{"compound": "Th2CCl3", "space_group": "No. 12", "method": "r²SCAN+rVV10", "bulk over shear modulus": 1.84, "longitudinal sound speed [km/s]": 3.20, "transverse sound speed [km/s]": 1.80, "mean sound speed [km/s]": 2.00, "Debye temperature [K]": 202, "minimum lattice thermal conductivity [W/(m K)]": 0.44}
{"compound": "BaLaMg2", "space_group": "No. 123", "method": "r2SCAN", "remark": "metallic, and in good metals electrons carry most of the heat", "bulk over shear modulus": 1.66, "longitudinal sound speed [km/s]": 3.32, "transverse sound speed [km/s]": 1.92, "mean sound speed [km/s]": 2.13, "Debye temperature [K]": 191, "minimum lattice thermal conductivity [W/(m K)]": 0.36}
{"compound": "Mg2MoPt9", "space_group": "No. 123", "method": "r2SCAN", "remark": "metallic, and in good metals electrons carry most of the heat", "bulk over shear modulus": 2.28, "longitudinal sound speed [km/s]": 4.56, "transverse sound speed [km/s]": 2.40, "mean sound speed [km/s]": 2.68, "Debye temperature [K]": 323, "minimum lattice thermal conductivity [W/(m K)]": 0.85}
{"compound": "ScPd5Au2", "space_group": "Pbam", "method": "r2SCAN", "remark": "metallic, and in good metals electrons carry most of the heat", "bulk over shear modulus": 2.85, "longitudinal sound speed [km/s]": 4.39, "transverse sound speed [km/s]": 2.14, "mean sound speed [km/s]": 2.41, "Debye temperature [K]": 285, "minimum lattice thermal conductivity [W/(m K)]": 0.76}
{"compound": "Na2MgSe2", "space_group": "No. 72", "method": "r²SCAN+rVV10", "bulk over shear modulus": 2.32, "longitudinal sound speed [km/s]": 3.84, "transverse sound speed [km/s]": 2.01, "mean sound speed [km/s]": 2.25, "Debye temperature [K]": 230, "minimum lattice thermal conductivity [W/(m K)]": 0.51}
{"compound": "PtS-type PtO", "method": "r2SCAN", "bulk over shear modulus": 4.65, "longitudinal sound speed [km/s]": 4.47, "transverse sound speed [km/s]": 1.83, "mean sound speed [km/s]": 2.07, "Debye temperature [K]": 262, "minimum lattice thermal conductivity [W/(m K)]": 0.82}
{"compound": "MgSb2S4", "space_group": "C2/m", "method": "r²SCAN+rVV10", "bulk over shear modulus": 1.81, "longitudinal sound speed [km/s]": 3.56, "transverse sound speed [km/s]": 2.01, "mean sound speed [km/s]": 2.23, "Debye temperature [K]": 225, "minimum lattice thermal conductivity [W/(m K)]": 0.48}
{"compound": "Ca5RhAg4", "space_group": "No. 123", "method": "r2SCAN", "remark": "metallic, and in good metals electrons carry most of the heat", "bulk over shear modulus": 2.31, "longitudinal sound speed [km/s]": 3.73, "transverse sound speed [km/s]": 1.95, "mean sound speed [km/s]": 2.18, "Debye temperature [K]": 226, "minimum lattice thermal conductivity [W/(m K)]": 0.51}